DFT results

With ωB97M-V//ωB97X-D3(BJ), we obtain for electron-impact dissociative attachment of SiCl$_{3}$I gas forming SiCl$_{2}$I and Cl⁻ (remark: not checked against measurements) a thermodynamic threshold energy at 0 K of 1.02 eV. With optB86b-vdW, we obtain for a heterostructure of monolayer PtSe$_{2}$ on polar monolayer CuInP$_{2}$Se$_{6}$ (PtSe$_{2}$(√3×√3)/polar layer(1×1), interlayer twist 30°, polar layer strained to commensurability, its Cu side at the interface, its dipole toward the interface) (remark: not checked against measurements) a valence band edge referenced to the upper vacuum level of -5.778 eV and an E$_{CBM}$ − E$_{vac}$ (top side) of -4.699 eV. With transition-state theory on r2SCAN+rVV10, we obtain for H2 adsorbed on a full inhibitor layer of ethanol (bound by EtOH + OH* → C2H5O* + H2O; 5.9 per nm²) on amorphous HfO$_{2}$ with 6.7 OH per 100 Å² of surface (in-plane cell area 1.19 nm², pressure of the gas 10 Pa) (remark: this method missed its lab check on layers' densities and losses; one patch of a glass that a learned potential made; the reference surface relaxed to a lower form) a log10 of the equilibrium fractional coverage by the intact molecule at 250 °C, ignoring reactions of -8.5. With r²SCAN, we obtain for an In atom (bonded to 6 O; 2.92 Å from the defect) at interstitial H (charge -1; as H on metal; nearest metals Ga at 1.5 Å, Ga at 2.6 Å, Ga at 2.9 Å, In at 2.9 Å and In at 3.3 Å) in amorphous In-Ga oxide (In:Ga = 2:1) (remark: such values missed their lab check, which had only other elements; a learned potential made the glass; usually not the lowest form at this charge; includes a lasting rearrangement of the glass) a ¹¹⁵In quadrupolar coupling constant C_Q of -304 MHz and an EFG asymmetry parameter η of 0.52. Calculations on a free-standing 0.65 nm diameter [111] nanowire of NiAl (Pm-3m) (14 atoms per repeat, as Al7Ni7) with r²SCAN yield a density of states at the Fermi level of 0.509 states/(eV atom). Calculations on the reaction Ru(CH3)Cp(CO)2* → Ru(CH3)Cp(CO)* + CO* on Ru(0001) with harmonic transition-state theory on r2SCAN+rVV10//rev-vdW-DF2 (remark: the same calculation in rev-vdW-DF2 missed its lab check on barriers; the saddle has no imaginary mode on a rigid slab; it probably has a faster way to split) yield a log₁₀ of the forward rate constant k$_{f}$ (s⁻¹) at 200 °C of 10.7, a log₁₀ of the forward rate constant k$_{f}$ (s⁻¹) at 300 °C of 11.1, a log₁₀ of the forward rate constant k$_{f}$ (s⁻¹) at 400 °C of 11.4, a log10 of the backward rate constant in site⁻¹ s⁻¹ at 300 °C and unit coverages of 4.9 and a log10 of the reaction probability per gas-surface collision at 300 °C of 0.0. Calculations on Mo-site Cr paired with a neighbouring S vacancy in free-standing ML 2H-MoS$_{2}$ with HSE (remark: may be a broken-symmetry spin state; such sites, shapes and spins missed their lab check) yield a total spin magnetisation (q = +1) of 1 Bohr magnetons and a total spin magnetisation (q = -1) of 1 Bohr magnetons. With r²SCAN, we obtain for an O atom (bonded to 1 In, 1 Ga and 1 Zn; 3.82 Å from the defect) at interstitial H (charge -1; as H on metal; nearest metals Ga at 1.5 Å, Zn at 2.7 Å, Ga at 2.8 Å, Ga at 3.0 Å and In at 3.0 Å) in a-InGaZnO$_{4}$ (low density, 5.24 g/cc) (remark: such values missed their lab check; a learned potential made the glass; usually not the lowest form at this charge) an electric quadrupole coupling constant C_Q of the O-17 nucleus of 6.18 MHz and an EFG asymmetry parameter η of 0.61. Calculations on perovskite-type SrTiO$_{3}$ in which tin replaces 4 of the titanium atoms in 8 formula units (stress-free SQS, single configuration, sp. gr. Cc, pseudocubic c ≥ b ≥ a) with GGA-PBEsol (remark: not checked against measurements; the cell is polar, so this may be a frozen ferroelectric's response; its symmetry isn't settled; omits the quantum motion that keeps real SrTiO3 non-polar; includes local shifts around the defects) yield an ionic dipole moment per unit volume from formal charges of 7.9 μC cm⁻². Calculations on an In atom (bonded to 5 O; 2.45 Å from the defect) at an O vacancy holding one H (charge +1; as H on metal; the missing O was bonded to 3 In; nearest metals In at 2.0 Å, In at 2.1 Å, In at 2.5 Å, Ga at 3.2 Å and In at 3.5 Å) in In-Ga-O in the amorphous phase (In:Ga at. ratio 1:1) with r²SCAN (remark: such values missed their lab check, which had only other elements; a learned potential made the glass) yield a ¹¹⁵In quadrupolar coupling constant C_Q of -303 MHz and an EFG asymmetry parameter η of 0.57. With r²SCAN, we obtain for an C atom in an interstitial site at the Σ5 (310) symmetric tilt grain boundary with tilt axis [001] in fluorite CoSi$_{2}$ (ground-state solute position, one solute per 0.89 nm² of boundary) a shortest C-Si distance from the solute of 1.89 Å, a shortest C-Co distance from the solute of 2.10 Å, a net Bader charge of the C solute of -2.22 e and a C solute Voronoi volume of 10.4 Å³. Calculations on the dissociation of adsorbed CH$_{3}$C(CH$_{3}$)OH into adsorbed CH$_{3}$C(CH$_{3}$)O and H on Rh(111) with harmonic transition-state theory on rev-vdW-DF2 (remark: this method missed its lab check on barriers) yield a log₁₀ of the forward rate constant k$_{f}$ (s⁻¹) at 200 °C of 7.6, a log₁₀ of the forward rate constant k$_{f}$ (s⁻¹) at 300 °C of 8.5, a log₁₀ of the forward rate constant k$_{f}$ (s⁻¹) at 400 °C of 9.2 and a log10 of the backward rate constant in site⁻¹ s⁻¹ at 300 °C and unit coverages of 5.0.